Simulation summary

At the r²SCAN level, LiCa7Ge3H3 (Pnma) shows a nearest neighbours (Li–H) of 2.09 Å, a nearest neighbours (Ca–H) of 2.46 Å, a nearest neighbours (Li–Ge) of 2.79 Å and a nearest neighbours (Ca–Ge) of 2.92 Å.
According to r²SCAN, Mg2RhAl (P4mm) has a nearest neighbours (Rh–Al) of 2.50 Å, a nearest neighbours (Mg–Rh) of 2.77 Å and a nearest neighbours (Mg–Al) of 2.86 Å.
According to r²SCAN, Sc4CS (Imma) has a nearest neighbours (Sc–C) of 2.27 Å and a nearest neighbours (Sc–S) of 2.51 Å.
According to r2SCAN+U, Li4CuWO6 (C2) has a nearest neighbours (W–O) of 1.90 Å, a nearest neighbours (Cu–O) of 1.96 Å and a nearest neighbours (Li–O) of 2.03 Å.
According to r2SCAN+U, SnMnSr3O7 (I4mm) has a nearest neighbours (Mn–O) of 1.87 Å, a nearest neighbours (Sn–O) of 1.97 Å and a nearest neighbours (Sr–O) of 2.44 Å.
According to r²SCAN, IrRh6Sc (Fm-3m) has a nearest neighbours (Rh–Ir) of 2.72 Å and a nearest neighbours (Sc–Rh) of 2.72 Å.
According to r²SCAN, MgCaSr5 (P4/mmm) has a nearest neighbours (Sr–Mg) of 3.60 Å and a nearest neighbours (Sr–Ca) of 4.13 Å.
At the r²SCAN level, BaSrZnGa (F-43m) shows a nearest neighbours (Ba–Ga) of 3.45 Å and a nearest neighbours (Sr–Zn) of 3.45 Å.
At the r²SCAN level, Mo4Y2BaO16 (C2/c) shows a nearest neighbours (Mo–O) of 1.71 Å, a nearest neighbours (Y–O) of 2.29 Å and a nearest neighbours (Ba–O) of 2.66 Å.
At the r2SCAN+rVV10 level, SnGeS2 (Pm) shows a nearest neighbours (Ge–S) of 2.45 Å and a nearest neighbours (Sn–S) of 2.59 Å.
According to r²SCAN, Pd3LaO4 (Pm-3n) has a nearest neighbours (Pd–O) of 2.09 Å and a nearest neighbours (La–O) of 2.56 Å.
According to r²SCAN, vanadium dioxyfluoride (P1) has a nearest neighbours (V–O) of 1.59 Å and a nearest neighbours (V–F) of 1.85 Å.
According to r2SCAN+U+rVV10, NpMnTlBr6 (P-31c) has a nearest neighbours (Mn–Br) of 2.70 Å, a nearest neighbours (Np–Br) of 2.90 Å and a nearest neighbours (Tl–Br) of 3.26 Å.
At the r2SCAN+U level, HfCoCa2O6 (P21/c) shows a nearest neighbours (Co–O) of 1.88 Å, a nearest neighbours (Hf–O) of 2.05 Å and a nearest neighbours (Ca–O) of 2.35 Å.
According to r²SCAN, BiMg2Sc (P4/mmm) has a nearest neighbours (Mg–Mg) of 3.13 Å and a nearest neighbours (Sc–Bi) of 3.13 Å.
At the r²SCAN level, Zn3CoHf (P21/m) shows a nearest neighbours (Co–Zn) of 2.46 Å and a nearest neighbours (Hf–Co) of 2.51 Å.
According to r²SCAN, MoHfAs4 (Cm) has a nearest neighbours (As–As) of 2.45 Å, a nearest neighbours (Mo–As) of 2.61 Å and a nearest neighbours (Hf–As) of 2.76 Å.
According to r²SCAN, PdFeCo2Se6 (R3) has a nearest neighbours (Co–Se) of 2.38 Å, a nearest neighbours (Fe–Se) of 2.43 Å and a nearest neighbours (Pd–Se) of 2.51 Å.
At the r2SCAN+U level, FeBi2O6 (P321) shows a nearest neighbours (Fe–O) of 1.99 Å and a nearest neighbours (Bi–O) of 2.10 Å.
According to r²SCAN, weberite GaCuNa2F7 has a nearest neighbours (Ga–F) of 1.87 Å, a nearest neighbours (Cu–F) of 1.91 Å and a nearest neighbours (Na–F) of 2.14 Å.
At the r²SCAN level, TaNb2Pd (Cmmm) shows a nearest neighbours (Nb–Pd) of 2.77 Å and a nearest neighbours (Ta–Ta) of 2.80 Å.
According to r2SCAN+rVV10, TiTlCsI6 (P312) has a nearest neighbours (Ti–I) of 2.76 Å, a nearest neighbours (Tl–I) of 3.39 Å and a nearest neighbours (Cs–I) of 3.72 Å.
According to r²SCAN, Cd3CaO4 (Pm-3m) has a nearest neighbours (Ca–O) of 2.36 Å and a nearest neighbours (Cd–O) of 2.36 Å.
At the r²SCAN level, Zn2BaK2O4 (C2/m) shows a nearest neighbours (Zn–O) of 1.88 Å, a nearest neighbours (Ba–O) of 2.65 Å and a nearest neighbours (K–O) of 2.67 Å.